| Crystal | Space group | System | observed | Theory | Remark | Surface energy σ [J m-2] |
|---|---|---|---|---|---|---|
| GeSi2N4 | P21/m | (010) surface, 4.4 Å film | - | PET-MAD-S 1.6+D3(BJ) (machine-learned potential) | - | 3.04 |
| HfTiO4 | P-421m | (100) surface, 9.3 Å film | - | MACE-MPA-0 (machine-learned potential) | - | 0.79 |
| GaAlS3 | C2/m | (001) surface, 20.6 Å film | - | LDA | doubtful: it includes the strain energy of another functional's geometry | 0.81 |
| TaMnIrAl (110) surface | F-43m | 8.5 Å thick film | - | LDA | doubtful | 2.92 |
| MnP-type VS (100) surface | - | 5.8 Å thick film | - | SevenNet-0 (machine-learned potential) | - | 0.96 |
| NiFe (10-11) surface | R-3m | 4.3 Å thick film | - | PBEsol | - | 2.56 |
| Sc₃Cd (0001) surface | P6₃/mmc | 10.4 Å thick film | - | PBE | - | 1.17 |
| cubic Ti₂C (001) surface | - | 6.5 Å thick film | - | PBE | - | 1.94 |
| VW₃ (010) surface | Cmmm | 6.7 Å thick film | - | PET-MAD-S 1.6 (machine-learned potential) | - | 3.45 |
| HInO₂ (100) surface | Pmn2₁ | 8.1 Å thick film | - | revPBE+D3(BJ) | doubtful: it includes the strain energy of another functional's geometry | 1.55 |
| MnFePdNi (110) surface | Pmm2 | 4.3 Å thick film | - | PET-OMat-S (machine-learned potential) | - | 1.56 |
| AlB2-type ScB2 | P6/mmm | (11-20) surface, 6.3 Å film | - | PET-OMat-S (machine-learned potential) | - | 2.84 |
| α-Ta (111) surface | - | 10.4 Å thick film | Ta (bcc, Im-3m): mean surface energy 2.9 J/m² (value for 0 K) | PBEsol | - | 2.98 |
| KHg₂ (110) surface | Imma | 4.3 Å thick film | - | PET-OMAD-S (machine-learned potential) | - | 0.31 |
| W₃Mo (010) surface | Immm | 8.9 Å thick film | - | EAM (force field) | - | 2.46 |
| CdZn4SSe4 | Imm2 | (100) surface, 6.1 Å film | - | PBE | - | 0.34 |
| Ag₂GeS₃ (100) surface | Cmc2₁ | 17.5 Å thick film | - | r2SCAN | doubtful: it includes the strain energy of another functional's geometry | 0.18 |
| RuCuAl₄ (11-20) surface | R-3m | 6.1 Å thick film | - | PBE | doubtful: it includes the strain energy of another functional's geometry | 1.38 |
| HgPb₂Sn (010) surface | Cm | 6.8 Å thick film | - | PBEsol | - | 0.33 |
| orthorhombic Ta₃N₅ (010) surface | - | 10.2 Å thick film | - | PBEsol | - | 1.63 |
| gamma-TiCu (101) surface | P4/nmm | 11.1 Å thick film | - | PBE | - | 2.15 |
| MgHgS₂ (110) surface | P4/mmm | 13.6 Å thick film | - | LDA | doubtful: it includes the strain energy of another functional's geometry | 0.57 |
| tetragonal ZrOS (100) surface | - | 7.2 Å thick film | - | rSCAN | doubtful: it includes the strain energy of another functional's geometry | 1.02 |
| LiNbS3 | R-3 | (11-20) surface, 6.1 Å film | - | LDA | doubtful: it includes the strain energy of another functional's geometry | 0.54 |